Simulation summary

Within detailed balance with unit sticking on rev-vdW-DF2, NH$_3$ on W(110) (remark: this method missed its lab check on binding energies) is found to have a log₁₀ of the desorption rate coefficient in s⁻¹ at 200 °C of 3.5, a log₁₀ of the desorption rate coefficient in s⁻¹ at 300 °C of 5.5 and a log₁₀ of the desorption rate coefficient in s⁻¹ at 400 °C of 6.9.

Al(CH$_3$)$_3$ on Mo(110) was studied in detailed balance with unit sticking on optB88-vdW//rev-vdW-DF2 (remark: the same calculation in rev-vdW-DF2 missed its lab check on binding energies; some starts fell apart, so it may be short-lived), where its log₁₀ of the desorption rate coefficient in s⁻¹ at 200 °C equals 0.4, its log₁₀ of the desorption rate coefficient in s⁻¹ at 300 °C equals 3.7 and its log₁₀ of the desorption rate coefficient in s⁻¹ at 400 °C equals 6.0.

Within detailed balance with unit sticking on optB88-vdW//rev-vdW-DF2, Hacac adsorbed on Co/Si-terminated CoSi(100) (Hacac: acetylacetone (enol)) (remark: the same calculation in rev-vdW-DF2 missed its lab check on binding energies) is found to have a log₁₀ of the desorption rate coefficient in s⁻¹ at 200 °C of 2.1, a log₁₀ of the desorption rate coefficient in s⁻¹ at 300 °C of 5.1 and a log₁₀ of the desorption rate coefficient in s⁻¹ at 400 °C of 7.1.

Within detailed balance with unit sticking on optB88-vdW//rev-vdW-DF2, SiCl$_2$I$_2$ adsorbed on the silicon-terminated (021) face of the C49 polymorph of TiSi$_2$ (a axis shortest, b axis longest) (remark: the same calculation in rev-vdW-DF2 missed its lab check on binding energies) is found to have a log₁₀ of the desorption rate coefficient in s⁻¹ at 200 °C of 10.1, a log₁₀ of the desorption rate coefficient in s⁻¹ at 300 °C of 11.2 and a log₁₀ of the desorption rate coefficient in s⁻¹ at 400 °C of 11.9.

RuH$_2$(PF$_3$)$_4$ on Ru(0001) was studied in detailed balance with unit sticking on r2SCAN+rVV10//rev-vdW-DF2 (remark: the same calculation in rev-vdW-DF2 missed its lab check on binding energies; an adsorbed state has a lower form, perhaps behind a barrier; some starts fell apart, so it may be short-lived), where its log₁₀ of the desorption rate coefficient in s⁻¹ at 200 °C equals 7.3, its log₁₀ of the desorption rate coefficient in s⁻¹ at 300 °C equals 9.1 and its log₁₀ of the desorption rate coefficient in s⁻¹ at 400 °C equals 10.4.

TiCl$_4$(ads) on TiSi(210) (Si-term., b < c < a) was studied in detailed balance with unit sticking on rev-vdW-DF2 (remark: this method missed its lab check on binding energies), where its log₁₀ of the desorption rate coefficient in s⁻¹ at 200 °C equals -7.5, its log₁₀ of the desorption rate coefficient in s⁻¹ at 300 °C equals -3.2 and its log₁₀ of the desorption rate coefficient in s⁻¹ at 400 °C equals -0.2.

Within detailed balance with unit sticking on rev-vdW-DF2, CH$_3$ on Rh(211) (remark: this method missed its lab check on binding energies) is found to have a log₁₀ of the desorption rate coefficient in s⁻¹ at 200 °C of -8.8, a log₁₀ of the desorption rate coefficient in s⁻¹ at 300 °C of -4.5 and a log₁₀ of the desorption rate coefficient in s⁻¹ at 400 °C of -1.4.

Si(CH$_3$)$_3$(OC(CF$_3$)(CHC(CF$_3$)(O)))(ads) on Cu(111) was studied in detailed balance with unit sticking on r2SCAN+rVV10//rev-vdW-DF2 (remark: the same calculation in rev-vdW-DF2 missed its lab check on binding energies), where its log₁₀ of the desorption rate coefficient in s⁻¹ at 200 °C equals 3.3, its log₁₀ of the desorption rate coefficient in s⁻¹ at 300 °C equals 6.1 and its log₁₀ of the desorption rate coefficient in s⁻¹ at 400 °C equals 8.1.

Co(CO)$_4$ on Al/Co-terminated CoAl(110) was studied in detailed balance with unit sticking on r2SCAN+rVV10//rev-vdW-DF2 (remark: the same calculation in rev-vdW-DF2 missed its lab check on binding energies; some starts fell apart, so it may be short-lived; the slab's lower magnetic state isn't used), where its log₁₀ of the desorption rate coefficient in s⁻¹ at 200 °C equals -24.0, its log₁₀ of the desorption rate coefficient in s⁻¹ at 300 °C equals -16.6 and its log₁₀ of the desorption rate coefficient in s⁻¹ at 400 °C equals -11.4.

Within detailed balance with unit sticking on optB88-vdW//rev-vdW-DF2, the MoOBr$_2$ adsorbate on the Si termination of hexagonal MoSi$_2$(10$\bar{1}$1) (remark: the same calculation in rev-vdW-DF2 missed its lab check on binding energies) is found to have a log₁₀ of the desorption rate coefficient in s⁻¹ at 200 °C of -27.4, a log₁₀ of the desorption rate coefficient in s⁻¹ at 300 °C of -19.3 and a log₁₀ of the desorption rate coefficient in s⁻¹ at 400 °C of -13.7.

HCOOH adsorbed on Ir(211) was studied in detailed balance with unit sticking on rev-vdW-DF2 (remark: this method missed its lab check on binding energies), where its log₁₀ of the desorption rate coefficient in s⁻¹ at 200 °C equals 5.1, its log₁₀ of the desorption rate coefficient in s⁻¹ at 300 °C equals 7.1 and its log₁₀ of the desorption rate coefficient in s⁻¹ at 400 °C equals 8.4.

CH$_3$NCH$_2$ adspecies on the Si-terminated (011) surface of PtSi (cell axes b < a < c) was studied in detailed balance with unit sticking on rev-vdW-DF2 (remark: this method missed its lab check on binding energies), where its log₁₀ of the desorption rate coefficient in s⁻¹ at 200 °C equals -2.6, its log₁₀ of the desorption rate coefficient in s⁻¹ at 300 °C equals 0.8 and its log₁₀ of the desorption rate coefficient in s⁻¹ at 400 °C equals 3.2.

Within detailed balance with unit sticking on optB88-vdW//rev-vdW-DF2, SiCl$_3$N(CH$_3$)$_2$ adsorbed on Ru/Si-terminated CsCl-type RuSi(110) (remark: the same calculation in rev-vdW-DF2 missed its lab check on binding energies) is found to have a log₁₀ of the desorption rate coefficient in s⁻¹ at 200 °C of 9.3, a log₁₀ of the desorption rate coefficient in s⁻¹ at 300 °C of 10.6 and a log₁₀ of the desorption rate coefficient in s⁻¹ at 400 °C of 11.5.

Within detailed balance with unit sticking on optB88-vdW//rev-vdW-DF2, PF$_3$ on Si-terminated NiSi$_2$(111) (remark: the same calculation in rev-vdW-DF2 missed its lab check on binding energies) is found to have a log₁₀ of the desorption rate coefficient in s⁻¹ at 200 °C of 12.3, a log₁₀ of the desorption rate coefficient in s⁻¹ at 300 °C of 12.7 and a log₁₀ of the desorption rate coefficient in s⁻¹ at 400 °C of 13.0.

Al(CH3CH(CH2)CH3)3 adsorbed on Al-terminated RuAl(100) was studied in detailed balance with unit sticking on r2SCAN+rVV10//rev-vdW-DF2 (remark: the same calculation in rev-vdW-DF2 missed its lab check on binding energies), where its log₁₀ of the desorption rate coefficient in s⁻¹ at 200 °C equals 2.2, its log₁₀ of the desorption rate coefficient in s⁻¹ at 300 °C equals 5.2 and its log₁₀ of the desorption rate coefficient in s⁻¹ at 400 °C equals 7.3.

Within detailed balance with unit sticking on rev-vdW-DF2, H2O adsorbed on Co/Si-terminated CoSi2(110) (remark: this method missed its lab check on binding energies) is found to have a log₁₀ of the desorption rate coefficient in s⁻¹ at 200 °C of 10.1, a log₁₀ of the desorption rate coefficient in s⁻¹ at 300 °C of 10.9 and a log₁₀ of the desorption rate coefficient in s⁻¹ at 400 °C of 11.3.